DFT results

r²SCAN run on Cu₃Se₄ (space group C2/m, no. 12) finished: mean atoms-in-molecules (AIM) charge on Cu = 0.53 e, mean atoms-in-molecules (AIM) charge on Se = -0.40 e
r²SCAN run on Ga₂PtRh₃ (space group Pmc2₁, no. 26) finished: mean atoms-in-molecules (AIM) charge on Rh = -0.31 e, mean atoms-in-molecules (AIM) charge on Pt = -0.55 e, mean atoms-in-molecules (AIM) charge on Ga = 0.74 e
r²SCAN run on Al₃GaIrSr (space group Pmma, no. 51) finished: mean atoms-in-molecules (AIM) charge on Sr = 1.31 e, mean atoms-in-molecules (AIM) charge on Ir = -4.34 e, mean atoms-in-molecules (AIM) charge on Ga = -0.56 e, mean atoms-in-molecules (AIM) charge on Al = 1.20 e
r²SCAN run on MnCsN₂ (space group Cmce, no. 64) finished: mean atoms-in-molecules (AIM) charge on Cs = 0.82 e, mean atoms-in-molecules (AIM) charge on Mn = 1.51 e, mean atoms-in-molecules (AIM) charge on N = -1.16 e
r2SCAN+U run on Zn₂VO₉P₂ (space group I4cm, no. 108) finished: mean atoms-in-molecules (AIM) charge on Zn = 1.45 e, mean atoms-in-molecules (AIM) charge on V = 2.14 e, mean atoms-in-molecules (AIM) charge on P = 3.89 e, mean atoms-in-molecules (AIM) charge on O = -1.42 e
r²SCAN run on InNaRbF₅ (space group C2/c, no. 15) finished: mean atoms-in-molecules (AIM) charge on Rb = 0.92 e, mean atoms-in-molecules (AIM) charge on Na = 0.91 e, mean atoms-in-molecules (AIM) charge on In = 2.20 e, mean atoms-in-molecules (AIM) charge on F = -0.80 e
r²SCAN run on V₂AmBiO₈ (space group I-4m2, no. 119) finished: mean atoms-in-molecules (AIM) charge on Bi = 2.16 e, mean atoms-in-molecules (AIM) charge on Am = 2.24 e, mean atoms-in-molecules (AIM) charge on V = 2.25 e, mean atoms-in-molecules (AIM) charge on O = -1.11 e
r²SCAN run on Fe3Se8 (space group R-3) finished: mean atoms-in-molecules (AIM) charge on Fe = 0.98 e, mean atoms-in-molecules (AIM) charge on Se = -0.37 e
r²SCAN run on ordered LaNi₂As₀.₅P₁.₅ (space group P-4m2, no. 115) finished: mean atoms-in-molecules (AIM) charge on La = 1.56 e, mean atoms-in-molecules (AIM) charge on Ni = -0.06 e, mean atoms-in-molecules (AIM) charge on As = -0.40 e, mean atoms-in-molecules (AIM) charge on P = -0.82 e
r²SCAN run on Sn₂Hf (space group P6₂22, no. 180) finished: mean atoms-in-molecules (AIM) charge on Hf = 1.25 e, mean atoms-in-molecules (AIM) charge on Sn = -0.63 e
r²SCAN run on RuNiGe₄ (space group I4/mcm, no. 140) finished: mean atoms-in-molecules (AIM) charge on Ni = -0.07 e, mean atoms-in-molecules (AIM) charge on Ru = -0.50 e, mean atoms-in-molecules (AIM) charge on Ge = 0.14 e
r²SCAN run on Rh₂FeB (space group Pnma, no. 62) finished: mean atoms-in-molecules (AIM) charge on Fe = 0.73 e, mean atoms-in-molecules (AIM) charge on Rh = -0.31 e, mean atoms-in-molecules (AIM) charge on B = -0.10 e